First-principles data

a-InGaZnO4 at a low density of 5.53 g/cm³, In atom (bonded to 5 O; 3.99 Å from the defect) at interstitial H (charge +1; as a hydroxyl; nearest metals Zn at 2.5 Å, In at 2.6 Å, Zn at 2.6 Å, Ga at 2.7 Å and Zn at 2.9 Å) / HSE06 on r²SCAN geometries (remark: such values missed their lab check, which had only other elements; a learned potential made the glass; the structure isn't a minimum in HSE06; includes a lasting rearrangement of the glass) / ¹¹⁵In nuclear quadrupole coupling constant (C_Q) 272 MHz